Calculated properties

r2SCAN on r2SCAN+rVV10 geometries predicts that a surface Ir atom (bonded to 9 Ir, and to Cl and Si of the adsorbate; level with the adsorbate-free surface's top heavy atom) beside reacted SiH2Cl2 (split into Cl2Si (on Ir) and 2 × H (on Ir)) on pristine Ir(111) (coverage 0.98 per nm²) (remark: other products may be lower) has a ground-state Bader charge of Ir of 0.03 e and a q_Bader(Ir) with the core hole (hole charge included) of -0.13 e.